| crystal | case | theory | relaxation of the top interlayer spacing (negative if it contracts) [%] |
|---|---|---|---|
| P63/mmc Al3Ir(11-20) with a flat, clean surface | 1×1 lateral periodicity | r2SCAN | 0.7 |
| pristine, atomically flat Rh(221) surface of fcc Rh | 1×1 lateral periodicity | r2SCAN | -8.6 |